Calculated properties

(11-20)-oriented hexagonal yttrium platinum germanide YPt2Ge surface in P63/mmc, 10.8 Å thick
functional: DFT-PBEsol
work function: 4.1 eV